## PdAu2 (space group C2/m)
HSE06 results
average DOS within approximately ±0.2 eV of the Fermi level: 0.245 states/eV per atom

## InCoSc2 (space group P4/mmm), -1.5% biaxial strain in the (100) plane, other dimensions held
HSE06 results
average DOS within approximately ±0.2 eV of the Fermi level: 0.361 states/eV per atom
spin polarisation near the Fermi level: -4.04 %
largest on-site spin moment: 1.802 μB
E(ε) − E(0): 5.011 meV atom⁻¹
avg. in-plane stress (+ = tension): -2.914 GPa

## Y2ScP (space group R-3m)
LDA results
average DOS within approximately ±0.2 eV of the Fermi level: 1.615 states/eV per atom
Fermi-surface average of v_F: 1.627 10⁵ m/s

## BiGa2AgSe2 (space group I-4m2)
LDA results
average DOS within approximately ±0.2 eV of the Fermi level: 0.136 states/eV per atom

## BaFe2C2 (space group I4/mmm), +3% biaxial strain in the (001) plane
LDA (VWN) results
average DOS within approximately ±0.2 eV of the Fermi level: 0.509 states/eV per atom

## CuAu2Mg3 (space group Cmmm)
r2SCAN+rVV10 results
average DOS within approximately ±0.2 eV of the Fermi level: 0.260 states/eV per atom

## AlNb2Sc (space group P4/mmm)
optB86b-vdW results
remark: doubtful: the average over energy may be far from the value at the Fermi level itself, and can even change the other way
average DOS within approximately ±0.2 eV of the Fermi level: 0.760 states/eV per atom

## CuZr2H2 (space group I4/mmm), on the lattice of Zr2PdH2
PBEsol results
average DOS within approximately ±0.2 eV of the Fermi level: 0.677 states/eV per atom
directionally averaged bare plasma frequency: 4.187 eV
ab-plane unscreened plasma frequency: 4.350 eV
ω_p ∥ c: 3.841 eV
ρ_0λ averaged over transport directions: 10.44 10⁻¹⁶ Ω m²
ab-plane ρ × λ: 9.554 10⁻¹⁶ Ω m²

## rock-salt TiC (space group Fm-3m), +1.5% uniaxial strain along [001]
PBEsol results
average DOS within approximately ±0.2 eV of the Fermi level: 0.150 states/eV per atom
directionally averaged bare plasma frequency: 3.594 eV
ab-plane unscreened plasma frequency: 3.594 eV
ω_p ∥ c: 3.594 eV
ρ_0λ averaged over transport directions: 23.37 10⁻¹⁶ Ω m²
ab-plane ρ × λ: 23.45 10⁻¹⁶ Ω m²

## MnAgCuSiTe4 (space group I-4)
PBEsol+SOC results
average DOS within approximately ±0.2 eV of the Fermi level: 0.068 states/eV per atom
largest on-site spin moment: 4.211 μB
largest orbital moment magnitude on any atom: 0.041 μB

## Mn2CSb (space group P63/mmc), on the lattice of Nb2CSb
mBEEF results
average DOS within approximately ±0.2 eV of the Fermi level: 0.696 states/eV per atom
spin polarisation near the Fermi level: -4.82 %
largest on-site spin moment: 3.568 μB

## KLiAl2Si2 (space group P4mm)
PBEsol+D3 results
average DOS within approximately ±0.2 eV of the Fermi level: 0.147 states/eV per atom

## Ru2TaMg (space group P4/mmm)
HSE06 results
average DOS within approximately ±0.2 eV of the Fermi level: 0.377 states/eV per atom
Fermi-surface average of v_F: 6.443 10⁵ m/s

## ZnCuLi3Hf (space group R3m)
r2SCAN results
average DOS within approximately ±0.2 eV of the Fermi level: 0.207 states/eV per atom

## Zr3ZnN4 (space group I4/mmm)
LDA results
average DOS within approximately ±0.2 eV of the Fermi level: 0.230 states/eV per atom

## SrCuGa (space group P4/nmm)
HSE06 results
average DOS within approximately ±0.2 eV of the Fermi level: 0.550 states/eV per atom

## GaAuCa2 (space group Fm-3m)
PBEsol+D3 results
average DOS within approximately ±0.2 eV of the Fermi level: 0.523 states/eV per atom
Fermi-surface average of v_F: 7.909 10⁵ m/s

## GaAl2B6 (space group R-3m)
LDA results
average DOS within approximately ±0.2 eV of the Fermi level: 0.124 states/eV per atom

## Al3CuPd2 (space group P-3m1)
LDA results
average DOS within approximately ±0.2 eV of the Fermi level: 0.207 states/eV per atom

## ReB2-type RuB2 (space group P63/mmc)
PBEsol results
average DOS within approximately ±0.2 eV of the Fermi level: 0.350 states/eV per atom

## Ni2VTiSi4 (space group P4/mmm)
optB86b-vdW results
average DOS within approximately ±0.2 eV of the Fermi level: 0.619 states/eV per atom
spin polarisation near the Fermi level: 21.97 %
largest on-site spin moment: 0.608 μB

## GaZn2Sc3 (space group P-3m1), -1.6% biaxial strain in the (0001) plane
r2SCAN results
average DOS within approximately ±0.2 eV of the Fermi level: 0.670 states/eV per atom
E(ε) − E(0): 6.516 meV atom⁻¹
avg. in-plane stress (+ = tension): -3.595 GPa

## TiPb2S3Se3 (space group P3m1), on the lattice of TiSn2S3Se3
rVV10 results
average DOS within approximately ±0.2 eV of the Fermi level: 0.464 states/eV per atom

## Ag2SiSn (space group P4/mmm), on the lattice of Ag2GaSn
HSE06 results
average DOS within approximately ±0.2 eV of the Fermi level: 0.312 states/eV per atom